DFT results

With HSE06 ΔSCF on r2SCAN+rVV10 geometries, we obtain for an O atom (in C2H5O; bonded to C, and to Si of the surface) of reacted EtOH (split into C2H5O (on Si) and H (on C)) on bare 4H-SiC(112̄0) (0.93 nm⁻² coverage) (remark: other products may be lower) an O 1s BE (vs. E_vac of the adsorbate-free surface, one-point calibration to experiment) of 536.43 eV.
Calculations on an O atom (in CO; bonded to C) of reacted CO2 (split into O (on Al) and CO (on Al)) on adsorbate-free Al(111) (0.91 nm⁻² coverage) with RPBE ΔSCF on r2SCAN+rVV10 geometries (remark: its lab check passed, but had no case like this; other products may be lower) yield an O 1s core-level binding energy relative to EF (calibrated against one experimental peak) of 532.56 eV.
With r2SCAN ΔSCF on r2SCAN+rVV10 geometries, we obtain for a surface O atom (bonded to Zn and Ga, and to Ga of the adsorbate; 0.5 Å below the adsorbate-free surface's top heavy atom) beside intact adsorbed Ga(NMe2)3 on a-InGaZnO₄ functionalized with OH at 6.9 groups/nm² (0.86 nm⁻² coverage) (remark: its lab check passed, but had no case like this; one small patch, and a learned potential made the glass; the surface is metastable, as it has a lower form; a bond of the surface opens) an O 1s BE (vs. E_vac of the adsorbate-free surface, one-point calibration to experiment) of 535.06 eV, a ΔEB(O 1s) relative to the substrate line of 0.52 eV, an initial-state contribution to the O 1s core-level shift relative to the substrate peak of 0.05 eV and a screening component of the substrate-referenced oxygen 1s binding-energy shift of 0.47 eV.
With r2SCAN ΔSCF on r2SCAN+rVV10 geometries, we obtain for an O atom (in C6H5CoO; bonded to C, and to 3 Ti of the surface) of the adsorbed product of the step CoCp(CO)2 → Co(C5H5)(CO)* + CO* on adsorbate-free Ti(0001) (0.84 nm⁻² coverage) (remark: its lab check passed, but had no case like this; the product may have lower forms) an O 1s core-level binding energy relative to EF (calibrated against one experimental peak) of 532.15 eV.
Calculations on an O atom (in C4H10AlO3; bonded to O and C; accepting an H bond from O) of the adsorbed product of the step O-AlEt2* + O3 → O-AlEt(CH2CH2-OOOH)* (earlier: AlEt3 monomer binds at O-H and loses Et as C2H6) on α-cristobalite SiO₂(101) with 4.9 Q³ silanols/nm² (0.61 nm⁻² coverage) with r2SCAN ΔSCF on r2SCAN+rVV10 geometries (remark: its lab check passed, but had no case like this; the product may have lower forms; less sure, as electrons probably drifted into a level that the hole pulls down) yield an O 1s BE (vs. E_vac of the adsorbate-free surface, one-point calibration to experiment) of 538.81 eV, a ΔEB(O 1s) relative to the substrate line of 0.84 eV and a screening component of the substrate-referenced oxygen 1s binding-energy shift of -0.59 eV.
Calculations on an O atom (bonded to C) of intact adsorbed CO on aminated monoclinic HfO2(001), with 3.8 bridging NH2 and 3.8 bridging OH per nm² (coverage 0.95 per nm²) with HSE06 ΔSCF on r2SCAN+rVV10 geometries (remark: its lab check passed, but had no case like this; the surface is metastable, as it has a lower form; less sure, as electrons probably drifted into a level that the hole pulls down) yield an O 1s BE (vs. E_vac of the adsorbate-free surface, one-point calibration to experiment) of 540.08 eV and a ΔEB(O 1s) relative to the substrate line of 5.39 eV.
Calculations on an O atom (bonded to O, and to Si of the surface) of intact adsorbed O2 on bare Si0.5Ge0.5(100), with buckled dimers (p(2×2)) (coverage 0.82 per nm²) with r2SCAN ΔSCF on r2SCAN+rVV10 geometries (remark: one random arrangement of the alloy; at best metastable, as a reacted form is lower; less sure, as electrons probably drifted into a level that the hole pulls down) yield an O 1s BE (vs. E_vac of the adsorbate-free surface, one-point calibration to experiment) of 536.39 eV.
Calculations on an O atom (in CO; bonded to C; one of 2 alike) of the adsorbed product of the step W(CO)5* → W(CO)4* + CO* (earlier: W(CO)6 dissociates at its bond to CO) on bare Pt(111) (coverage 0.94 per nm²) with PBEsol ΔSCF on r2SCAN+rVV10 geometries (remark: its lab check passed, but had no case like this; the program warned about the relaxation's electronic state; the product may have lower forms) yield an O 1s core-level binding energy relative to EF (calibrated against one experimental peak) of 530.49 eV.
Calculations on a surface O atom (bonded to 2 Ga, and to W of the adsorbate; 0.2 Å below the adsorbate-free surface's top heavy atom) beside reacted WF6 (split into F5W (on Ga and O) and F (on Ga)) on adsorbate-free β-Ga₂O₃(010) (0.73 nm⁻² coverage) with r2SCAN ΔSCF on r2SCAN+rVV10 geometries (remark: its lab check passed, but had no case like this; the surface is metastable, as it has a lower form; other products may be lower) yield an O 1s BE (vs. E_vac of the adsorbate-free surface, one-point calibration to experiment) of 537.09 eV, a ΔEB(O 1s) relative to the substrate line of 0.75 eV, an initial-state contribution to the O 1s core-level shift relative to the substrate peak of 0.72 eV and a screening component of the substrate-referenced oxygen 1s binding-energy shift of 0.03 eV.
Calculations on an O atom (bonded to C and Ge, and to Cu of the surface; O-C 1.43 Å, O-Ge 1.87 Å, O-surface Cu 2.04 Å) of intact adsorbed Ge(OMe)4 on adsorbate-free Cu(111) (1.14 nm⁻² coverage) with PBEsol ΔSCF on r2SCAN+rVV10 geometries (remark: its lab check passed, but had no case like this; at best metastable, as a reacted form is lower) yield an O 1s core-level binding energy relative to EF (calibrated against one experimental peak) of 531.22 eV.
Calculations on a surface O atom (bonded to H and 2 La, and to Al of the adsorbate; donating an H bond to O; 0.1 Å above the adsorbate-free surface's top heavy atom) beside the adsorbed product of the step O-AlMe(OiPr)* + H2O → O-Al(OH)(OiPr)* + CH4 (earlier: AlMe2(OiPr) monomer binds at O-H and loses Me as CH4) on hydroxylated hexagonal La2O3(0001), with 10.0 OH per nm² (coverage 0.83 per nm²) with PBEsol ΔSCF on r2SCAN+rVV10 geometries (remark: its lab check passed, but had no case like this; one of several forms of this termination; the surface is metastable, as it has a lower form; the product may have lower forms; a little less sure, as it converged slowly) yield an O 1s BE (vs. E_vac of the adsorbate-free surface, one-point calibration to experiment) of 535.28 eV.
With HSE06 ΔSCF on r2SCAN+rVV10 geometries, we obtain for an O atom (in Cl2HHfO; bonded to H and Hf, and to Zr of the surface) of the adsorbed product of the step O-HfCl3* + H2O → O-HfCl2(OH)* + HCl (earlier: HfCl4 binds at O-H and loses Cl as HCl) on hydroxyl-covered monoclinic ZrO₂(001) with a bridging OH density of 7.5 × 10¹⁴ cm⁻² (0.93 nm⁻² coverage) (remark: its lab check passed, but had no case like this; the product may have lower forms) an O 1s BE (vs. E_vac of the adsorbate-free surface, one-point calibration to experiment) of 537.05 eV and a ΔEB(O 1s) relative to the substrate line of 2.00 eV.
Calculations on an O atom (in CHO2; bonded to C, and to Sn of the surface) of the adsorbed product of the step OH* + HCOOH → O2CH* + H2O on hydroxylated rutile SnO₂(110), 4.7 OH_t and 4.7 OH_b per nm² (0.78 nm⁻² coverage) with HSE06 ΔSCF on r2SCAN+rVV10 geometries (remark: its lab check passed, but had no case like this; the product may have lower forms) yield an O 1s BE (vs. E_vac of the adsorbate-free surface, one-point calibration to experiment) of 537.41 eV and a ΔEB(O 1s) relative to the substrate line of 1.38 eV.
Calculations on a surface O atom (bonded to 3 Zn, and to B of the adsorbate; 1.5 Å below the adsorbate-free surface's top heavy atom) beside the adsorbed product of the step O-H* + BCl3 → O-BCl2* + HCl on hydroxylated wurtzite ZnO(101̄0) with 3.0 on-top OH, 3.0 μ-OH and 3.0 H₂O per square nanometre (0.75 nm⁻² coverage) with r2SCAN ΔSCF on r2SCAN+rVV10 geometries (remark: its lab check passed, but had no case like this; the product may have lower forms) yield an O 1s BE (vs. E_vac of the adsorbate-free surface, one-point calibration to experiment) of 536.25 eV, a ΔEB(O 1s) relative to the substrate line of 1.29 eV, an initial-state contribution to the O 1s core-level shift relative to the substrate peak of 0.74 eV and a screening component of the substrate-referenced oxygen 1s binding-energy shift of 0.55 eV.
Calculations on an O atom (bonded to 1 Si at 1.60 Å and 1 Ti at 1.85 Å with an angle of 140°; bonded to the added Ti; 3.4 Å into the amorphous SiO2 from the electrode's outer plane) at Ti on Si's site (2.6 Å into the amorphous SiO2 from the electrode's outer plane) in a stack of Ru(0001)/a-SiO₂/Ru(0001) (+1.1 O/nm²) with LAK ΔSCF on r2SCAN geometries (remark: atoms' shifts narrowly missed their lab check; one small model of the interface; the oxide's binding energies are probably too high) yield an O 1s BE (vs. EF, calibrated to one measured line) of 530.88 eV.
With r2SCAN ΔSCF on r2SCAN+rVV10 geometries, we obtain for an O atom (bonded to H and C, and to Ti of the surface) of intact adsorbed BuOH on surface-hydroxylated anatase TiO₂(001) (4.7 OH_t/nm²) (0.78 nm⁻² coverage) (remark: the real surface's full reconstruction is left out) an O 1s BE (vs. E_vac of the adsorbate-free surface, one-point calibration to experiment) of 539.08 eV, a ΔEB(O 1s) relative to the substrate line of 3.43 eV, an initial-state contribution to the O 1s core-level shift relative to the substrate peak of 1.46 eV and a screening component of the substrate-referenced oxygen 1s binding-energy shift of 1.97 eV.
With r2SCAN ΔSCF on r2SCAN+rVV10 geometries, we obtain for a surface O atom (bonded to H and Al, and to Hf of the adsorbate; donating an H bond to O; 0.1 Å above the adsorbate-free surface's top heavy atom) beside intact adsorbed Hf(NMe2)4 on AlN(0001) with OH (θ = 3/4) and H₂O (θ = 1/4) coadsorbed on separate top-layer Al atoms (1.00 nm⁻² coverage) (remark: its lab check passed, but had no case like this; the slab has an unscreened polarization field; the surface is metastable, as it has a lower form; the slab's own field lowers the top's lines by roughly 0.55 eV against the substrate's; at best metastable, as a reacted form is lower) an O 1s BE (vs. E_vac of the adsorbate-free surface, one-point calibration to experiment) of 536.15 eV.
Calculations on an added O atom (bonded to 6 Ti at 2.13 to 2.25 Å; 1.2 Å into the electrode from the electrode's outer plane that the polarization points towards) at O on N's site (1.2 Å into the electrode from the electrode's outer plane that the polarization points towards) in a stack of orthorhombic Hf₀.₅Zr₀.₅O₂ thin film between (111)-oriented TiN electrodes with r2SCAN ΔSCF (remark: atoms' shifts narrowly missed their lab check; one small model of the interface; the stack's own moments are left out) yield an O 1s BE (vs. EF, calibrated to one measured line) of 531.80 eV.
Calculations on an O atom (in C4H10AlO; bonded to C and Al, and to Ir of the surface) of the adsorbed product of the step AlMe2(OiPr) → AlMe(OiPr)* + Me* on adsorbate-free Ir(111) (0.98 nm⁻² coverage) with PBEsol ΔSCF on r2SCAN+rVV10 geometries (remark: its lab check passed, but had no case like this; the product may have lower forms) yield an O 1s core-level binding energy relative to EF (calibrated against one experimental peak) of 531.12 eV.
Calculations on an O atom (bonded to N of the surface) of reacted O3 (split into OH (with H from the slab, on Si), O (on Si) and O (on N)) on β-Si3N4(0001) with 6.0 Si-H and 6.0 NH per nm² (coverage 0.67 per nm²) with PBEsol ΔSCF on r2SCAN+rVV10 geometries (remark: its lab check passed, but had no case like this; other products may be lower; less sure, as electrons probably drifted into a level that the hole pulls down) yield an O 1s BE (vs. E_vac of the adsorbate-free surface, one-point calibration to experiment) of 536.83 eV.
With HSE06 ΔSCF on r2SCAN+rVV10 geometries, we obtain for an O atom (in HO4Ru; bonded to Ru, and to 2 Si of the surface) of reacted RuO4 (split into HO3Ru (with H from the slab, on Si) and O (on Si)) on Si(110) with a full monolayer of H, one bound to each top Si atom (0.80 nm⁻² coverage) (remark: its lab check passed, but had no case like this; other products may be lower) an O 1s BE (vs. E_vac of the adsorbate-free surface, one-point calibration to experiment) of 535.74 eV.
Calculations on an O atom (bonded to C and Si, and to Ta of the surface) of intact adsorbed SiMe3(OMe) on distorted form of the adsorbate-free c-TaN(100) surface (0.65 nm⁻² coverage) with PBEsol ΔSCF on r2SCAN+rVV10 geometries (remark: its lab check passed, but had no case like this; the thin slab distorts; the surface is metastable, as it has a lower form; the slab is probably too thin, so it may be 0.4 eV off; at best metastable, as a reacted form is lower; the hole is probably overscreened in this small cell) yield an O 1s core-level binding energy relative to EF (calibrated against one experimental peak) of 534.06 eV.
Calculations on an O atom (bonded to 3 Al at 1.73 to 1.90 Å; bonded to the added Al; 2.8 Å into the amorphous Al2O3 from the electrode's outer plane) at Al on Mo's site (1.0 Å outside the electrode's outer plane) in a stack of Mo(110)/a-Al₂O₃/Mo(110) (+6.2 O/nm²) with PBEsol ΔSCF on r2SCAN geometries (remark: atoms' shifts narrowly missed their lab check; one small model of the interface; the stack has a lower, rebuilt form; the oxide's binding energies are probably too high) yield an O 1s BE (vs. EF, calibrated to one measured line) of 531.62 eV.
With HSE06 ΔSCF on r2SCAN+rVV10 geometries, we obtain for a surface O atom (bonded to Al, and to W of the adsorbate; 0.8 Å above the adsorbate-free surface's top heavy atom) beside intact adsorbed WOCl4 on bare α-Al2O3(0001) (coverage 0.73 per nm²) (remark: its lab check passed, but had no case like this; partly dissociated, with a bond stretched by over 18%; at best metastable, as a reacted form is lower; a bond of the surface opens; less sure, as electrons probably drifted into a level that the hole pulls down) an O 1s BE (vs. E_vac of the adsorbate-free surface, one-point calibration to experiment) of 537.06 eV and a ΔEB(O 1s) relative to the substrate line of 1.83 eV.